Crystal  Symmetry  System  Functional  Remark  Result
Zn2OSe  No. 122  -  SG4  -  hole effective mass (harmonic mean over directions) 0.213 m₀
CdZnSi2As4  No. 82  -  HSE06  -  hole effective mass (harmonic mean over directions) 0.220 m₀
RhTeBr  C2/m  sheet, 2 layers  r²SCAN+D3(BJ)-ATM  -  hole effective mass (harmonic mean over directions) 1.641 m₀
RbInP  No. 12  -  optPBE-vdW  -  hole effective mass (harmonic mean over directions) 0.521 m₀
Cs2AgAs  No. 63  -  optB88-vdW  -  hole effective mass (harmonic mean over directions) 1.124 m₀
ordered Sb2S1.5Se1.5  No. 26  two-dimensional (2D) nanosheet, number of layers: 2  LDA  -  hole effective mass (harmonic mean over directions) 0.764 m₀
ZnSiO3  No. 161  -  AK13  -  hole effective mass (harmonic mean over directions) 2.038 m₀
Cd2Zn2Se3Te  No. 160  -  r2SCAN  -  hole effective mass (harmonic mean over directions) 0.265 m₀
Rb3HCl2  No. 164  -  mBEEF  doubtful  hole effective mass (harmonic mean over directions) 7.635 m₀
Ba2Cd2Se3SO16  P1  -  r2SCAN  doubtful  hole effective mass (harmonic mean over directions) 3.724 m₀
BeHg3Te3S  No. 160  -  PBEsol  -  hole effective mass (harmonic mean over directions) 0.114 m₀; Hill shear modulus 15.61 GPa; VRH Young's modulus 42.17 GPa; highest Γ-point phonon frequency of the simulation cell 526.2 cm-1; enthalpy of mixing ΔH_mix from the P-43m end members BeHg3Te4 and BeHg3S4 20.75 meV per atom; ν (Hill average) 0.351
PbGe3Sn8S8Te2Se2  No. 8  -  PBEsol  doubtful: the gap is so narrow that the bands may be inverted  hole effective mass (harmonic mean over directions) 0.229 m₀
CsAgS3  No. 15  -  PBEsol  -  hole effective mass (harmonic mean over directions) 1.324 m₀
K2Al2As2O  No. 2  -  PBEsol  doubtful  hole effective mass (harmonic mean over directions) 0.416 m₀
In2GaTeSe2  No. 8  -  SG4  -  hole effective mass (harmonic mean over directions) 0.196 m₀
InGa4BP6  No. 8  -  r²SCAN-L  -  hole effective mass (harmonic mean over directions) 0.242 m₀
B4Si4Ge4As3P  No. 3  -  r2SCAN  doubtful: the gap is so narrow that the bands may be inverted  hole effective mass (harmonic mean over directions) 0.225 m₀
Ba4Sr2N3H3  No. 12  -  TM  doubtful  hole effective mass (harmonic mean over directions) 1.419 m₀
Rb2CaCl2I2  No. 139  -  OFR2  -  hole effective mass (harmonic mean over directions) 1.434 m₀
CsLu2Br7  No. 65  -  LAK  doubtful  hole effective mass (harmonic mean over directions) 1.960 m₀
Janus SnSSe  No. 156  two-dimensional (2D) nanosheet, 1 monolayer  r²SCAN+D3(BJ)  -  hole effective mass (harmonic mean over directions) 0.389 m₀
Y2NiZnO6  No. 148  -  vdW-DF2  doubtful  hole effective mass (harmonic mean over directions) 2.734 m₀
CoO8Cl2  No. 148  -  rVV10  doubtful: differences from other cells or methods may come from unequal k-meshes, smearings or other settings  hole effective mass (harmonic mean over directions) 7.658 m₀
LuScS2Br2  No. 25  -  MS-B86bl  -  hole effective mass (harmonic mean over directions) 0.517 m₀